DFT results

- GaAlNAs (P3m1), neutral Li interstitial, 32-atom cell, from the pure elements: GGA-PBEsol (remark: doubtful: it includes the strain energy of another functional's geometry) defect formation energy -0.11 eV
- ordered Sn0.25Ge0.5Si0.25 (I212121, no. 24): GGA-PBEsol mass per unit volume 4.905 g/cm³, ⟨dNN⟩ 2.474 Å, cell parameter a 5.835 Å, cell length b 5.838 Å, c 11.61 Å, average distance d_avg from Ge to the 4 nearest atoms 2.491 Å
- AgInTe2 (R3m): PET-OMat-S (machine-learned potential) softest optical mode frequency at q = 0 (negative if unstable) 23.11 cm^-1
- Li2SiO3(1 1 0) slab (Cmc21, no. 36), 4.6 Å film: PBE+D3(BJ) electron affinity 2.42 eV